First-principles data

| compound | system | theory | remark | energy above the AbBcA BcAaB stacking [meV per unit cell] | distance from the top atomic plane of the lower layer to the bottom atomic plane of the upper layer [angstrom] |
|---|---|---|---|---|---|
| a bilayer of α-In2Se3-type Al2Te3 (fourfold side up) on α-In2Se3-type Al2Te3 (fourfold side down) with its upper layer shifted 7/12 of the cell's long diagonal from AbBcA AbCcA stacking | sites lettered from the bottom, anions in capitals, AbBcA BcAaB is at 1/3 | r²SCAN+rVV10 | not checked against measurements | 18.64 | 3.651 |